optB88-vdW run on hexagonal AgGaSc in No. 187, Pd replacing Ag, Pd doping level: 25% finished: N(E) within ~0.4 eV of E_F = 0.638 states/eV per atom
optB88-vdW run on TiTaNbMo6 in Fmm2 finished: N(E) within ~0.4 eV of E_F = 0.725 states/eV per atom
DFT-LDA run on Pt2In3 in P-3m1 finished: N(E) within ~0.4 eV of E_F = 0.239 states/eV per atom
HSE06 hybrid DFT run on cubic GeTi3 in No. 223 finished: N(E) within ~0.4 eV of E_F = 1.076 states/eV per atom
HSE06 hybrid DFT run on monoclinic Co2FeMn8Pt in No. 6 (remark: doubtful: the cell isn't fully relaxed) finished: N(E) within ~0.4 eV of E_F = 0.323 states/eV per atom, spin polarisation in the vicinity of the Fermi level = -22.40 %, maximum site-projected spin moment = 4.229 μB
DFT (PBEsol) run on monoclinic Bi4CaY3 in No. 13 finished: N(E) within ~0.4 eV of E_F = 0.415 states/eV per atom, arithmetic mean of the Voigt and Reuss shear moduli = 23.15 GPa, Young's modulus E in the Hill approximation = 60.42 GPa, Poisson's ratio from the Hill-averaged bulk and shear moduli = 0.305, longitudinal acoustic velocity (polycrystalline average) = 3.282 km s⁻¹, transverse sound velocity v_t of the polycrystalline aggregate = 1.738 km s⁻¹
DFT-LDA run on Hf3Zr3GaBi2 in P-62m finished: N(E) within ~0.4 eV of E_F = 0.458 states/eV per atom
HSE06 hybrid DFT run on Zr3N in R-3c, neutral Zr vacancy, 32-atom cell finished: N(E) within ~0.4 eV of E_F = 0.592 states/eV per atom
r2SCAN+rVV10+SOC run on trigonal S5Se3TaW3 in No. 156, neutral Cu at an interstitial site, periodic cell with 36 atoms finished: N(E) within ~0.4 eV of E_F = 0.196 states/eV per atom
HSE06 hybrid DFT run on hexagonal AlGeLa in No. 194 finished: N(E) within ~0.4 eV of E_F = 0.302 states/eV per atom
r2SCAN meta-GGA run on tetragonal CoCrV2 in No. 123 (remark: doubtful) finished: N(E) within ~0.4 eV of E_F = 0.767 states/eV per atom, spin polarisation in the vicinity of the Fermi level = 63.62 %, arithmetic mean of the Voigt and Reuss shear moduli = 61.80 GPa, Young's modulus E in the Hill approximation = 166.3 GPa, elastic constant C11 = 311.1 GPa, elastic constant C12 = 130.4 GPa
r2SCAN meta-GGA run on trigonal Ag5Au3PdSn3 in No. 156, Cu replacing Pd, 1 of 4 replaced finished: N(E) within ~0.4 eV of E_F = 0.323 states/eV per atom
HISS run on tetragonal Ga6Y in No. 125, neutral Ga self-interstitial, periodic cell with 28 atoms finished: N(E) within ~0.4 eV of E_F = 0.191 states/eV per atom
DFT (PBEsol) run on tetragonal NbSn4Ti in No. 140, neutral vacancy on the Sn sublattice, periodic cell with 24 atoms finished: N(E) within ~0.4 eV of E_F = 0.701 states/eV per atom
HSE06 hybrid DFT run on L12-ordered CrPt3, Ta replacing Pt, 1 of 24 replaced finished: N(E) within ~0.4 eV of E_F = 0.532 states/eV per atom, spin polarisation in the vicinity of the Fermi level = 23.04 %, total magnetic moment per cell = 28.96 μB, maximum site-projected spin moment = 3.410 μB
DFT-LDA run on rhombohedral ScSe8Zr4 in No. 166, neutral Zr antisite on the Se site (4-fold site), periodic cell with 26 atoms finished: N(E) within ~0.4 eV of E_F = 0.507 states/eV per atom